According to r2SCAN (our DFT code, on a learned potential's structure), a Mo Σ13(134) CSL boundary has a specific resistance of 0.7818 fΩ m².
At the LDA (SIESTA, on a learned potential's structure, single-ζ) level, a Σ13(510) grain boundary in Cu with S in hole 1 shows a specific resistance of 0.4663 fΩ m².
At the LDA (Quantum ESPRESSO, on a learned potential's structure) level, a Σ5(310) boundary in iridium with B occupying interstice 1 and C occupying interstice 2 shows a segregation energy per defect of -1.64 eV.
At the a tunnelling model on r2SCAN (VASP, relaxed) level, Sn for Si in plane 4 (site 1, with 4 Si as neighbours) at a contact of amorphous Hf0.50Si0.50 on Si, sample 4 shows a log10 of the contact resistivity in Ω cm² of -9.33.
According to r2SCAN, S for Si in the film (site 5, with 6 Ti and 2 Si as neighbours) at a contact of amorphous Ti0.50Si0.50 on Si, sample 6 has a volume added by the dopant of 0.648 Å³, an energy left once the dopant is taken out of 0.0010 eV and a volume change left once the dopant is taken out, in size of 0.15 Å³.
At the PET-MAD (a learned potential) level, the Σ3(112) GB of Mo with O_i at site 1 and S_Mo at the tight site (2× cell) shows a segregation energy per defect of -1.17 eV, a boundary energy of -0.955 J/m² and an excess volume of 0.858 Å.
At the PET-MAD (a learned potential) level, the Ir Σ5(310) GB with B inserted into cavity 1 shows a segregation energy per defect of -1.74 eV, a boundary energy of 0.354 J/m² and an excess volume of 0.570 Å.
According to PET-MAD (a learned potential), a Σ27(115) grain boundary in Cu with O atoms at interstitial sites 1 and 3 has a segregation energy per defect of -0.913 eV, a boundary energy of -0.985 J/m² and an excess volume of 0.754 Å.
At the LDA (VASP, on a learned potential's structure, mesh ang: 48) level, a Σ3(112) boundary in molybdenum containing an interstitial nitrogen impurity at site 1 shows a segregation energy per defect of -1.67 eV and a boundary energy of -1.66 J/m².
At the PET-MAD (a learned potential) level, a (10-15) GB in Ru with interstitial S at site 3 and with C and S substituting for Ru at the expanded and compressed sites, respectively shows a segregation energy per defect of -0.573 eV, a boundary energy of 0.839 J/m² and an excess volume of 1.06 Å.
At the PET-MAD (a learned potential) level, a Σ11(113) iridium grain boundary with hydrogen occupying interstice 2 and silicon replacing the host atom at the spacious site shows a segregation energy per defect of -0.408 eV, a boundary energy of -0.608 J/m² and an excess volume of 1.49 Å.
At the r2SCAN level, a (21-30) grain boundary in ruthenium with carbon replacing the host atom at the more open site shows a segregation energy per defect of 1.15 eV, a boundary energy of 2.47 J/m², an excess volume of 0.763 Å and a specific resistance of 1.000 fΩ m².